Computed values

Calculations on Ru₃Ti₂Zr (space group P4/mmm) with HSE yield an elastic stiffness constant C33 of 455.9 GPa, an elastic stiffness constant C44 of 90.76 GPa, a ν_H of 0.278, a polycrystalline P-wave velocity of 6.550 km s⁻¹, a transverse acoustic velocity v_T in polycrystalline form of 3.631 km s⁻¹ and a Debye characteristic temperature from elastic data of 486.0 K.
Calculations on Mg₃AsClI₂ (space group Pm) with PET-OMAD-S+D3(BJ) (machine-learned potential) yield a VRH shear modulus G of 7.67 GPa, a VRH Young's modulus of 20.79 GPa, a maximum phonon frequency at Γ (simulation cell) of 367.1 cm⁻¹, a ν_H of 0.355, a polycrystalline P-wave velocity of 3.149 km s⁻¹ and a transverse acoustic velocity v_T in polycrystalline form of 1.492 km s⁻¹.